formula & symmetry & theory & result \\
\hline
cubic boron phosphate & F$\bar{4}$3m & HSE06 & computed smallest direct gap 7.74 eV \\
rhombohedral BaMg$_{2}$Mo$_{3}$O$_{12}$ & R$\bar{3}$c & G0W0@r2SCAN & offset of the lowest direct bandgap above the fundamental bandgap in one-shot GW before excitonic corrections 0.02 eV \\